| Formula | Space group | Method | Result |
|---|---|---|---|
| pyrite-type CuS₂ | - | r2SCAN meta-GGA | formation energy -0.18 eV/atom |
| Na₄Ge₂Te₅ | P1̄ | an optimally tuned hybrid (PBE-based) | tuned fraction of short-range exact exchange 36.5 %; spread Ω of the Wannier function used in the optimal tuning 2.99 Å² |